Computed values

amorphous In-Zn-O with In:Zn = 1:2, Zn atom (bonded to 4 O; 2.81 Å from the defect) at an O vacancy holding two H (charge +2; as one H on metal and a hydroxyl; the missing O was bonded to 2 In and 1 Zn; nearest metals Zn at 1.9 Å, In at 2.0 Å, In at 2.0 Å, In at 3.2 Å and Zn at 3.9 Å)
functional: LAK on r2SCAN geometries
remark: such values missed their lab check; a learned potential made the glass
quadrupole coupling C_Q of ⁶⁷Zn: 24.9 MHz

gas-phase dissociative ionization e⁻ + TiH(iPr)3 → Ti(iPr)3⁺ (rearranged) + H + 2 e⁻
functional: B2GP-PLYP-D3(BJ)//ωB97X-D3(BJ)
remark: not checked against measurements
thermochemical threshold energy at 0 K: 7.94 eV

a-SiCN:H (21 at.% H, Si46N32C26H28), reaction Si-N + H2 → Si-H + H-N of one molecule with one Si-N bond, single site selected for low ETS, d(Si–N) = 1.87 Å, attacked Si bonded to 3 N + 1 C, leaving N to 3 Si, ∠Si–N–Si = 108° and 133° from this bond
functional: r2SCAN+rVV10
remark: barely checked against measurements; the glass is a bond-switching model; this glass's gap and easiest reactions may be those of defects; probably about 0.2 eV too low, to judge by coupled cluster on molecules
transition-state energy (relative to the free gas and the empty glass): 1.19 eV
activation barrier (from the molecule's lowest state beside the bond): 0.19 eV

reaction RuCp2* + O* → Ru(cyclo[CCHCHCHCH])(Cp)* + OH* on Ru(10-15) precovered with 8.9 O per nm², 1.69 nm² of surface per periodic cell
functional: harmonic transition-state theory on RPBE//rev-vdW-DF2
remark: the layer rearranges into a higher form than its reference, and a lower one may exist; an adsorbate's ring lies on the surface, and has nearly left its metal; the layer rearranges into a lower form than its reference; the layer has a lower arrangement that the search missed; the barrier may be far too high, as the path may not begin at the reactant's lowest pose; the search may have missed a lower arrangement of the layer; may be too fast, as any rise to the separated fragments isn't counted
log10 of the forward rate constant in s⁻¹ (200 °C, per site at unit coverages): 2.2
log10 of the forward rate constant in s⁻¹ (300 °C, per site at unit coverages): 4.0
log10 of the forward rate constant in s⁻¹ (400 °C, per site at unit coverages): 5.3

aqueous cleavage of the Si-P bond of Si(OH)3-PH2 (a cluster model of phosphorus-doped silicon) by HF, plus 3 explicit H2O, etchant conc. 1 M, proceeding associatively
functional: LC-ωPBE-D3(BJ)/SMD//B3LYP-D4
remark: this method missed its lab check
Gibbs energy of the reactant complex relative to the separated reactants (25 °C): 19.6 kJ/mol
Gibbs energy of the first transition state relative to the separated reactants (Si-F forms and 2 H transfers, 25 °C): 61.1 kJ/mol
Gibbs energy of the intermediate relative to the separated reactants (adduct, 25 °C): 39.5 kJ/mol
Gibbs energy of the second transition state relative to the separated reactants (Si-P breaks and H transfer, 25 °C): 50.9 kJ/mol
Gibbs energy of the product complex relative to the separated reactants (25 °C): -81.0 kJ/mol

β-gallium oxide, S–vacancy defect pair (S_O–v_O), at O sites with 3 Ga neighbors (average 1.91 Å) and 3 Ga neighbors (average 1.87 Å), spin moment 1 μB in the +1 charge state and 0 μB in the 0 charge state, with the +1 charge state in a metastable structure
functional: HSE06
remark: one charge is never the lowest (negative U); the host also self-traps holes; such barriers missed their lab check, and real ones can be far lower
classical capture barrier from the configuration-coordinate curves (hole capture at charge 0): 0.29 eV
Marcus capture barrier (hole capture at charge 0): 0.13 eV

rhodium silicide (RhSi) (space group Pnma), Pd in solid solution, chemical-potential range limited by precipitation of the pure elements or by vacancies forming spontaneously, without other compounds as competing phases
functional: PBEsol on r2SCAN geometries
remark: the same calculation in r2SCAN missed its lab check; this route is in doubt
equilibrium activation energy of diffusion by Rh vacancies, from its most stable site (Rh-rich): 5.74 eV
equilibrium activation energy of diffusion by Rh vacancies, from its most stable site (Si-rich): 3.97 eV

rhombohedral LaAlO3 (space group R-3c), As on La's site
functional: HSE06
distance from the As atom to its nearest neighbour, O (charge -2): 1.97 Å
displacement of the As atom from the lattice site (charge -2): 0.69 Å

fluorinated monoclinic HfO2(001) surface with 7.6 bridging F atoms per nm², surface Hf atom (bonded to 5 O and 2 F, and to N of the adsorbate; 1.3 Å below the adsorbate-free surface's top heavy atom) beside intact adsorbed N2H4, coverage = 0.95/nm2
functional: HSE06 ΔSCF on r2SCAN+rVV10 geometries
remark: its lab check passed, but had no case like this; one of several forms of this termination; the surface is metastable, as it has a lower form; less sure for a transition metal in a compound
core-level Hf 4f7/2 binding-energy shift (relative to the substrate's own line): 0.41 eV

rocksalt-structured GaN with 8.33% of its cation sites taken by Li and 16.7% by Zr, fully relaxed, single Ga36Zr8Li4N48 SQS
functional: r2SCAN+rVV10
remark: the same calculation in HSE06 missed its lab check
theoretical band gap (counting any defect levels): 2.0 eV

IGZO (InGaZnO4) (space group P2/m), Si–vacancy defect pair (Si_Ga–v_In), cation-ordered structure, In site coordinated by 6 O, average distance 2.19 Å, total magnetic moment 1 μB for q = -1 and 0 μB for q = -2
functional: HISS
remark: such values missed their lab check
vertical emission energy if radiative (electron capture at charge -1): 0.82 eV
vertical photoionization energy (electron release from charge -2): 3.51 eV
vertical emission energy if radiative (hole capture at charge -2): 0.53 eV
vertical photoionization energy (hole release from charge -1): 3.23 eV

oxidation by aqueous H2O2 plus NH3 of the Si-Si back bond of SiF2-Si on an edge of an H-capped Si10 cluster ((100) model), 1 mol dm⁻³ preassociated etchant, 3 further water molecules treated explicitly, oxidation in more than one elementary step
functional: LC-ωPBE-D3(BJ)/SMD//B3LYP-D4
remark: this method missed its lab check
Gibbs energy barrier at 25 °C (largest rise from the reactants or any minimum reached first): 35.5 kJ/mol
log10 of the Eyring rate per bond in s⁻¹ (25 °C, 1 mol/L of preassociated etchant): 6.6